Simulation summary

The band of the symmetric Ir-C stretch of CH bonded to two C and Ir (mixed with the skeletal bend at CH bonded to two C and Ir; one mode per cell) at the reacting site after the step O-H* + Ir(EtCp)(cod) → O-Ir(cod)* + EtCpH (cod = 1,5-cyclooctadiene) on α-cristobalite SiO2(101) surface with 4.9 single silanol groups per nm² (cell covering 1.6 square nanometres) was studied in r2SCAN+rVV10 (remark: not checked against measurements; the product may have lower forms), where its integrated IR absorption intensity per cell, polarised along the surface normal equals 1.2 km/mol.